Cu4S3I(11-20) slab (P3m1), slab: large / the study of adsorption in HSE06 (starting from r2SCAN+rVV10's structures) / ΔE_ads(CO) at the HSE06 level: -0.50 eV
Al(SH)S (Cmc2_1) / HSE06 / calculated smallest direct gap: 2.81 eV